DFT results

| crystal | symmetry | system | functional | remark | result |
|---|---|---|---|---|---|
| Na3MoO4 | I-42m, tetragonal | - | DFT-PBEsol | doubtful: the gap is so narrow that the bands may be inverted | m_h* (harmonic average over directions) 4.024 m_0 |
| C4H8N10O8 | P-1 | +3% biaxial strain in the (001) plane | HSE06+D3(BJ) | doubtful | m_h* (harmonic average over directions) 6.245 m_0 |
| Ge2S3Se | Pm, monoclinic | - | r2SCAN+D3(BJ) | - | m_h* (harmonic average over directions) 0.501 m_0 |
| C6H14As4O4Te2 | P-1, triclinic | - | SOGGA11 | doubtful | m_h* (harmonic average over directions) 2.028 m_0 |
| Na4MgSi2Se6 | C2, monoclinic | -1% uniaxial strain along [100] | LAK | doubtful | m_h* (harmonic average over directions) 1.461 m_0 |
| WO3 | P-421m, tetragonal | -2.4% uniaxial strain along [001], other dimensions held | optB88-vdW | doubtful | m_h* (harmonic average over directions) 1.694 m_0 |
| InBiSe2 | R3m | - | r2SCAN+rVV10 | - | m_h* (harmonic average over directions) 0.260 m_0 |
| Pt5PdS12 | C2/m, monoclinic | +1.6% uniaxial strain along [100] | rev-vdW-DF2 | - | m_h* (harmonic average over directions) 1.380 m_0; strain-induced change in total energy 2.129 meV per atom; tension-positive uniaxial stress 2.247 GPa |